{"formula": "Mo10NbTa", "sg": "C2/m, No. 12", "xc": "DFT-HSE06", "DOS near EF (about ±0.4 eV) [states/eV per atom]": 0.409}
{"formula": "NiGe", "sg": "P63/mmc, No. 194", "xc": "DFT-r2SCAN", "remark": "without LO-TO splitting", "highest Γ-point phonon frequency [cm-1]": 318}
{"formula": "AlNi2AgO4", "sg": "I-42m, No. 121", "case": "under biaxial strain of -1.2% in the (110) plane", "xc": "DFT-HSE06", "volume per atom [Å3/atom]": 12.0}
{"formula": "TiBi2PbO6", "sg": "R3, No. 146", "xc": "DFT-HSE06", "volume per atom [Å3/atom]": 15.6}
{"formula": "Ti3HfO8", "sg": "C222, No. 21", "xc": "r²SCAN+D3(BJ)-ATM", "calculated minimum direct band gap [eV]": 2.677}
{"formula": "LiVPtZn", "sg": "F-43m", "case": "on the lattice of LiNbPtZn", "xc": "revM11", "calculated minimum direct band gap [eV]": 4.796}
{"formula": "Mn3Ge", "sg": "Fm-3m, No. 225", "xc": "MACE-MPA-0 (machine-learned potential)", "lowest zone-center optical phonon frequency (negative if imaginary) [cm-1]": 160.1}
{"formula": "Ga4S4TeSe", "sg": "Imm2, No. 44", "xc": "DFT (LDA)", "Voigt–Reuss–Hill shear modulus [GPa]": 20.48, "Young's modulus (Voigt–Reuss–Hill average) [GPa]": 50.18, "highest Γ-point phonon frequency of the simulation cell [cm-1]": 401.3, "energy relative to the composition-weighted average of Ga2S2Te and Ga2S2Se in their I41md forms [meV/atom]": 1.360, "Poisson's ratio νH in the Hill approximation": 0.225, "longitudinal acoustic velocity (polycrystalline average) [km s⁻¹]": 3.692}
{"formula": "Bi3LaSc4O12", "sg": "P1, No. 1", "xc": "DFT-PBEsol", "me* [m₀]": 0.63}
{"formula": "Au5CuAs2", "sg": "I4/mmm, No. 139", "xc": "DFT-r2SCAN", "highest Γ-point phonon frequency of the simulation cell [cm-1]": 298.4}
{"formula": "ZrTa2N3", "sg": "P63/mmc, No. 194", "xc": "DFT-HSE06", "volume per atom [Å3/atom]": 11.1}
{"formula": "Pb2MgSe3", "sg": "P-3m1, No. 164", "case": "under biaxial strain of +2.4% in the (0001) plane", "xc": "DFT-r2SCAN", "hole effective mass (harmonic mean over directions) [m₀]": 0.208, "total energy per atom referenced to zero strain [meV/atom]": 7.784, "mean biaxial stress (tension positive) [GPa]": 1.943}
{"formula": "Sc2ZrN3", "sg": "Immm", "xc": "DFT-HSE06", "calculated band-gap energy [eV]": 0.00}
{"formula": "IrNaS2", "sg": "R-3m, No. 166", "xc": "DFT-HSE06", "volume per atom [Å3/atom]": 17.7}
{"formula": "MgHgSi2As3P", "sg": "P1", "xc": "DFT-PBEsol", "formation energy per atom [eV/atom]": -0.18}
{"formula": "CGe12Si3", "sg": "P3m1, No. 156", "xc": "PET-OMAD-S (machine-learned potential)", "volume per atom [Å3/atom]": 20.8}
{"formula": "NaGaSe2", "sg": "R-3m", "xc": "MS2", "calculated band-gap energy [eV]": 0.83}
{"formula": "Bi2FeBa3O9", "sg": "P-3m1, No. 164", "case": "strained +2.25% in shear between [11-20] and [1-100]", "xc": "PET-OMat-S (machine-learned potential)", "total energy per atom referenced to zero strain [meV/atom]": 1.564, "stress in shear [GPa]": 1.433}
{"formula": "BaCa2Zn2", "sg": "Cmmm", "xc": "HISS", "remark": "without LO-TO splitting", "highest Γ-point phonon frequency [cm-1]": 174}
{"formula": "Mn2PtGe", "sg": "P4/mmm", "case": "-2.4% uniaxial strain along [100]", "xc": "HSE12", "remark": "without LO-TO splitting", "highest Γ-point phonon frequency [cm-1]": 246}
{"formula": "InTi2N", "sg": "P63/mmc, No. 194", "xc": "DFT-r2SCAN", "DOS near EF (about ±0.2 eV) [states/eV per atom]": 0.539}
{"formula": "NbTaHfC3", "sg": "P-3m1, No. 164", "xc": "DFT-r2SCAN", "DOS near EF (about ±0.4 eV) [states/eV per atom]": 0.291}
{"formula": "Tl2BaSn2Te4", "sg": "C2/m", "case": "-1.5% uniaxial strain along [010]", "xc": "DFT-r2SCAN", "lowest zone-center optical phonon frequency (negative if imaginary) [cm-1]": 20.01}
{"formula": "In3AlNAs3", "sg": "Pmm2", "case": "at 2 GPa", "xc": "DFT-PBEsol", "volume per atom [Å3/atom]": 22.0}